Simulation summary

scalar-relativistic ωB97M-V run on two-atom system of uncharged Ti and Cu in free space, lowest electronic state found, relative to the separate atoms (remark: not checked against measurements) finished: interaction energy ΔE_int at 1.1 Å = 45.19 eV, interaction energy ΔE_int at 1.2 Å = 28.07 eV, interaction energy ΔE_int at 1.3 Å = 17.47 eV, interaction energy ΔE_int at 1.4 Å = 10.94 eV, interaction energy ΔE_int at 1.5 Å = 6.850 eV, interaction energy ΔE_int at 1.6 Å = 4.224 eV
HSE06+D3(BJ)//r2SCAN+rVV10 run on cobalt cluster (6 atoms) on SiO2 (α-cristobalite, (101) surface, 4.9 Si-CH3 per nm²), lowest form found, unreacted with the surface (remark: the same calculation in r2SCAN+rVV10 missed its lab check; rests on an intact structure that is metastable against reacting with the surface) finished: cluster binding energy per atom with respect to atoms in vacuum (> 0 if bound) = 1.66 eV, energy cost of dividing into two surface-bound clusters with 4 and 2 atoms = 2.72 eV
HSE06 on r2SCAN geometries run on amorphous gallium-zinc oxide (5:1 Ga:Zn), O atom (bonded to 1 Ga and 3 Zn; 2.62 Å from the defect) at an O vacancy (charge +2; the missing O was bonded to 2 Ga and 2 Zn; nearest metals Ga at 2.2 Å, Ga at 2.4 Å, Zn at 2.5 Å, Zn at 2.7 Å and Ga at 3.0 Å) (remark: such values missed their lab check; a learned potential made the glass; includes a lasting rearrangement of the glass) finished: C_Q(¹⁷O) = 2.46 MHz
r2SCAN on r2SCAN+rVV10 geometries run on hexagonal 2H-WS2 (P63/mmc) with S sites 1.56% occupied by P (5.7×10²⁰ dopants/cm³), bulk layered crystal, periodic array of neutral dopants, at the undoped r2SCAN+rVV10 lattice, no spin-orbit coupling (remark: the same calculation in HSE06 missed its lab check) finished: optical (conductivity) effective mass of holes in the c direction (undoped host, RBA, same carrier density) = 0.928 m_e, optical mass m*_opt normal to c (undoped host, rigid bands, same hole concentration) = 0.704 m_e